Computed values

Co3RhSb4 (P2/m)
functional: r2SCAN
electronic density of states at the Fermi level N(E_F): 0.49 per eV per atom

KAg2IBr8 (P-1)
functional: r2SCAN+rVV10
⟨q_Bader⟩(K): 0.83 e
⟨q_Bader⟩(Ag): 0.65 e
⟨q_Bader⟩(I): 0.81 e
⟨q_Bader⟩(Br): -0.37 e

Pt5Sr2Si3 (Ibam)
functional: r2SCAN
volume per atom: 18.9 A^3/atom

CeS2Br2 (C2/m)
functional: r2SCAN+rVV10 shifted to the HSE06 gap
long-wavelength index of refraction: 2.31
high-frequency dielectric constant: 5.34
real refractive index (589 nm): 3.14
long-wavelength Δn: 0.208
optical anisotropy Δn (589 nm): 1.664
E_onset (direct absorption, α = 1/μm): 1.85 eV

Ga3Ir4ZrLa2 (P-4m2)
functional: r2SCAN
Drude plasma energy ħΩ_p: 2.66 eV
Fermi-surface rms average of v_F: 3.23 ×10⁵ m/s
λ × ρ_0: 23.1 ×10⁻¹⁶ Ω m²
lowest free-carrier plasma energy: 2.20 eV
maximum Drude plasma frequency: 2.86 eV
resistivity scaling figure of merit ρλ for the best axis: 19.6 ×10⁻¹⁶ Ω m²

Ca2VWO6 (C2/m)
functional: r2SCAN+U shifted to the HSE06 gap
refractive index n at 37° from [010] (λ = 589 nm): 1.50
refractive index n at 23° from [100] (λ = 589 nm): 1.23
RI at 589 nm (41° from the c axis): 1.02

MnAsSe (P21/c)
functional: r2SCAN
saturation magnetization: 0.74 T
spin polarization at E_F: 100 %

Ba4CaCu2V4F28 (C2)
functional: r2SCAN+U shifted to the HSE06 gap
long-wavelength index of refraction: 1.60
high-frequency dielectric constant: 2.57
real refractive index (589 nm): 1.63
long-wavelength Δn: 0.014
optical anisotropy Δn (589 nm): 0.125
E_onset (direct absorption, α = 1/μm): 2.04 eV

CsGdS2 (P63/mmc)
functional: r2SCAN+rVV10
VB1–VB2 splitting in the spin channel of the VBM: 0.00 eV

ZnVY2N (P4/mmm)
functional: r2SCAN
reflectance at 450 nm: 48 %
reflectance at 550 nm: 51 %
reflectance at 633 nm: 54 %
reflectance at 650 nm: 54 %

Bi4Rh2Ca3 (C2/m)
functional: r2SCAN+rVV10
real part of the dielectric constant at a wavelength of 633 nm: 0.53
imaginary dielectric function ε_2(633 nm): 14

Zr2GaN (P63/mmc)
functional: r2SCAN
real part of the dielectric constant at a wavelength of 633 nm: 5.8
imaginary dielectric function ε_2(633 nm): 22

IrLaC2 (Amm2)
functional: r2SCAN
C 2p orbital occupancy per atom: 3.1
carbon 2p band centre (filled states only, Fermi level at zero): -5.22 eV

Pd2LuSi2 (I4/mmm)
functional: r2SCAN
real part of the dielectric constant at a wavelength of 633 nm: -5.6
imaginary dielectric function ε_2(633 nm): 12

AuPd4Mg5 (P4/mmm)
functional: r2SCAN
spectral width of the hyperbolic regime: 0.00 eV
average interband contribution to Im(ε) in the 800–2500 nm range: 29

UMnTl2Te4 (P2/m)
functional: r2SCAN+rVV10
volume per atom: 32.5 A^3/atom